Calculated properties

The etch step *W + *I → WI(g) (the W is an adatom, and takes I from the terrace) on I-covered W(110) (0.9 I atoms per nm² on the terrace) (cell area 1.13 nm²) was studied in r2SCAN+rVV10 (remark: not checked against measurements), where its ΔEr for forming the adsorbed products, before they desorb equals 0.53 eV.
Within r2SCAN, the F-Sr pair (F_O–Sr_Zr) in monoclinic ZrO₂ (q = -1, 3-fold coordinated O site, host O–Zr bond lengths 2.05–2.16 Å) is found to have an atoms-in-molecules (AIM) charge of one oxygen atom 4.6 Å from the defect's center of -1.35 e.
O at an interstitial site in Ti₃SiC₂ (P6₃/mmc, hexagonal) (energetically preferred kick-out site, O on the C site with the C atom pushed off-lattice, O coordinated by 6 Ti) was studied in r2SCAN, where its shortest O-Ti interatomic distance equals 2.10 Å and its off-centre distance of oxygen from the closest ideal carbon site (vacated) equals 0.03 Å.
Within HSE06 ΔSCF on r2SCAN geometries, an In atom (neighbours O at 2.12, 2.12, 2.14, 2.20, 2.25 and 2.38 Å; nearest metal In at 3.32 Å; 2.42 Å from the defect) at interstitial H (charge +1; as a hydroxyl; nearest metals In at 2.4 Å, In at 2.6 Å, In at 2.7 Å, In at 2.9 Å and In at 3.0 Å) in am-In₂O₃ (remark: not checked against measurements; a learned potential made the glass; without the cell's charged background, about 0.2 eV higher per unit of positive charge) is found to have an In 3d core-level binding energy shift relative to the In average in the defect-free film of 0.07 eV.
Within PBEsol with spin-orbit coupling, an α-In₂Se₃-structured AlInSe₂Te monolayer ordered Se-Al-Te-In-Se from its bottom face (geometry optimized from a polar guess, CN 4 metal at the bottom and CN 6 metal at the top) (remark: not checked against measurements; rough, as the gap is nearly or fully closed; the polar form is unstable; another form is lower than the polar one) is found to have an E_VBM relative to the top-surface vacuum level, at k = Γ + 0.11(K − Γ) of -5.180 eV and a CB edge position (0.07 of the way from the zone centre to K) vs. top vacuum level of -5.095 eV.
a bilayer of GaSe-type Ga2SSe (Se-Ga-Ga-S from the bottom) on SnS2 sliding from AbC AbbA to AbC BccB stacking (sites labeled bottom to top, uppercase for anions and lowercase for cations, strained to the same lattice parameter) was studied in r2SCAN+rVV10 (remark: not checked against measurements), where its interlayer binding energy (in AbC BccB stacking) equals 15.43 meV/Å², its sliding barrier out of AbC BccB stacking equals 15.09 meV per unit cell, its sliding barrier per area (out of AbC BccB stacking) equals 1.300 meV/Å² and its sliding barrier height leaving AbC AbbA stacking equals 13.30 meV per unit cell.
Within PBEsol, the band of the Ga-F stretch of F bonded to Ga and W (mixed with the Zn-O stretch of OH bonded to two Zn; one mode per cell) at the reacting site after the step O-H* + WF6 → O-WF5* + HF on amorphous InGaZnO₄ with 6.9 OH/nm² (simulation cell of 1.2 nm²) (remark: such values missed their lab check in r2SCAN+rVV10; one small patch, and a learned potential made the glass; the product may have lower forms; less sure, as it couples to atoms that were held) is found to have a harmonic normal-mode frequency of 448 cm-1.
Within HSE06, an In vacancy with added H near the interface of amorphous HfO2 on amorphous In2O3 (0.8 Å into the amorphous In2O3 from interface 1) (remark: one site in one model) is found to have a total spin moment in charge state +1 of 1 Bohr magnetons, a nearest-neighbor distance of the H atom, to O, charge state +1 of 0.990 Å, an intrinsic atomic orbital charge, H atom, q = +1 of 0.39 e and a Hirshfeld spin on the main spin-bearing atom, O, q = +1 of 0.49 Bohr magnetons.
An In atom (bonded to 6 O; 3.27 Å from the defect) at interstitial H (charge -1; as H on metal; nearest metals Zn at 1.7 Å, In at 1.9 Å, In at 2.7 Å, In at 3.3 Å and Ga at 3.3 Å) in amorphous indium gallium zinc oxide with an atomic ratio of In:Ga:Zn = 5:1:3 was studied in LAK on r2SCAN geometries (remark: such values missed their lab check, which had only other elements; a learned potential made the glass; usually not the lowest form at this charge), where its quadrupole coupling constant C_Q of ¹¹⁵In equals -226 MHz.
Within HSE06 on r2SCAN+rVV10 geometries, polar orthorhombic (Pca21) Hf0.25Zr0.75O2 with Ti on 6.25% of the cation sites (stress-free, one quasi-random Zr23Hf7Ti2O64 cell, uniform polarization reversal through the tetragonal structure) (remark: not checked against measurements) is found to have a switching barrier Eb of 41.8 meV per formula unit.
Znᵢ migration in Nb (Im3̄m, cubic) was studied in PBEsol on r2SCAN geometries (remark: not checked against measurements), where its solution energy at the highest saddle point, relative to bulk Zn equals 3.32 eV.
The N-Ti pair (N_O–Ti_Hf) in HfO₂ (Pca2₁, orthorhombic) (charge state +3, 3-fold coordinated O site, C1 symmetry) was studied in HSE06 at r2SCAN's lattice (remark: the structure may be metastable in r2SCAN), where its mean N–O distance (defect N to 2 O neighbours) equals 1.422 Å.
A Gd atom occupying a Be lattice site in wurtzite BeO was studied in DD-RSH-CAM (remark: this method missed its lab check), where its lowest stable defect charge state equals -5 e.
H₃O⁺-assisted cleavage of the W–O bond by HF in water for the WO₂(OH)-OWO₂OH cluster model of WO₃ (extra explicit H2O: 3, etchant: 1 mol/L, preassociated, pathway: metal binds incoming ligand first) was studied in PBE0-D3(BJ)/SMD//B3LYP-D4 (remark: this method missed its lab check; includes the metal's uptake of water; the metal may hold too few waters; forms with a further bridge, which can be much lower, were left out), where its Gibbs free energy of the reactant complex relative to the separated reactants at 25 °C equals -3.3 kJ/mol, its Gibbs free energy of the first transition state (W-F bond formation and H transfer) relative to the separated reactants at 25 °C equals 11.3 kJ/mol, its Gibbs free energy of the intermediate (bond intact, new non-water ligand on the metal) relative to the separated reactants at 25 °C equals -34.1 kJ/mol and its product-complex free energy at 25 °C, referenced to the free reactants equals -12.8 kJ/mol.
Within rev-vdW-DF2, the band of the C-C stretch of CH2 bonded to C and Ir (one mode per cell) at the reacting site after the step Ru(EtCp)2 → C14H17Ru* + H* (Ru(EtCp)2 dissociates at a C-H bond of an ethyl's CH3) on adsorbate-free Ir(111) (simulation cell of 1.0 nm²) (remark: such values missed their lab check in r2SCAN+rVV10; the product may have lower forms) is found to have a harmonic normal-mode frequency of 970 cm-1.
the aqueous cleavage of the Si-O bond of Si(OSiH3)(OH)F-OSiH3 (a cluster model of SiO2) by H3PO4 with H3O⁺ (3 further explicit waters, etchant at 1 mol/L, its parts already together, associative path) was studied in ωB97M-V/SMD//B3LYP-D4 (remark: this method missed its lab check), where its electronic energy change from the isolated reactants to the product complex equals -37.0 kJ/mol.
Y_Hf–V_O complex at the 180° (100) domain wall in orthorhombic Pca2_1 HfO₂ (tetragonal pattern reversed, polar layers in register, charge +1, defect at (0, 0, 0) and (-0.25, -0.25, -0.25) in the non-polar parent cell, 3-fold O site, one defect per 51 Å² of wall) was studied in r2SCAN+rVV10 (remark: not checked against measurements; the defect changes its form as the wall passes; uncorrected for its images' field, which can attract the wall), where its energy difference between the two domains (absolute value) equals 0.787 eV.
Within r2SCAN+rVV10, the CoSi₂(001)/Pca2_1-ZrO₂(001)/CoSi₂(001) junction in short circuit with Si termination of both electrodes (8 cation layers thick, fluorite-type CoSi₂ strained to match the film, abrupt interfaces, single domain, polarization relative to cubic fluorite) (remark: not checked against measurements) is found to have a through-thickness electric field in the film (positive along P, negative against it) of 0.3 MV/cm.
Within r2SCAN, PtCoO₂ (R3̄m, rhombohedral) (delafossite structure, in shear on (0001) along [0-110], other stresses relaxed) (remark: run without spin, though a magnetic state lies lower at the highest stress) is found to have a stored elastic energy under 21% shear deformation of 129.3 meV/atom, a stored elastic energy under 24.5% shear deformation of 179.8 meV/atom, a stored elastic energy under 28% shear deformation of 240.1 meV/atom, a stored elastic energy under 31.5% shear deformation of 310.6 meV/atom, a stored elastic energy under 35% shear deformation of 391.4 meV/atom and a stored elastic energy under 38.5% shear deformation of 478.9 meV/atom.
Within r2SCAN, an O atom (bonded to 2 Ga; to 2 Ga and 1 Zn without the defect; 1.68 Å from the defect) at interstitial H (charge -1; as a hydroxyl; nearest metals Zn at 2.2 Å, Ga at 2.6 Å, Ga at 2.7 Å, Ga at 2.8 Å and Ga at 2.9 Å) in amorphous ternary oxide containing gallium and zinc in a mole ratio of 5 to 1 (remark: not checked against measurements; a learned potential made the glass; metals trap two of the electrons; includes a lasting rearrangement of the glass; without the cell's charged background, about 0.2 eV higher per unit of positive charge; with the core hole its sign may differ) is found to have an initial-state O 1s binding energy relative to the average for oxygen in the defect-free film of -0.44 eV and an O 1s binding energy shift in the initial-state approximation, relative to the same atom without the defect of -0.70 eV.
the reaction SiH₂Cl₂* → SiH₂Cl* + Cl* on Ru/Si-terminated CsCl-type RuSi(110) precovered with 7.2 Cl per nm² (A = 0.97 nm²) was studied in harmonic transition-state theory on r2SCAN+rVV10//rev-vdW-DF2 (remark: the same calculation in rev-vdW-DF2 missed its lab check on clean surfaces' barriers; the layer rearranges into a higher form than its reference, and a lower one may exist; the saddle has no imaginary mode on a rigid slab; the surface itself rearranges; the saddle is mainly another motion than the bond's breaking), where its log10(kf/s⁻¹) at 200 °C equals 3.0, its log10(kf/s⁻¹) at 300 °C equals 4.7 and its log10(kf/s⁻¹) at 400 °C equals 5.9.
Within r2SCAN+rVV10, the reaction Sc(CH3COO)3* + 3 H* (on O) → Sc vacancy holding 3 H + Sc(CH3COO)3(g) at a top Sc atom (originally bonded to 5 O) on adsorbate-free Sc₂O₃(111) (bixbyite) (cell area 1.67 nm²) (remark: not checked against measurements; a state may be metastable) is found to have a desorption energy (E_des) of the etch product of 5.72 eV.
the aqueous-phase hydrolysis of the Al-N linkage by water in the AlCl₂(H₂O)-NHAl(OH)₂(H₂O) cluster representing AlN (hydrolysis in pure water, 3 additional explicit water molecules) was studied in ωB97M-V/C-PCM//B3LYP-D4 (remark: this method missed its lab check; the change with temperature is unreliable; the metal has fewer neighbors than in many solids, so may react far more easily than its film; the metal may hold too few waters; ωB97M-V's barriers on metals are below measured ones; forms with a further bridge, which can be much lower, were left out), where its log₁₀(k_TST/s⁻¹) per bond (pure H₂O, 80 °C) equals 2.9 and its log₁₀(k_TST/s⁻¹) per bond (pure H₂O, 160 °C) equals 4.8.
Within r2SCAN+rVV10, a surface Cu atom (bonded to 8 Cu, and to O of the adsorbate; 0.1 Å above the adsorbate-free surface's top heavy atom) beside intact adsorbed acetic acid on adsorbate-free Cu(100) (θ = 0.99 nm⁻²) is found to have a d_min(Cu–Cu) of 2.53 Å, a longest Cu–Cu bond of 2.57 Å and a substrate–adsorbate bond distance d(Cu–O) of 2.06 Å.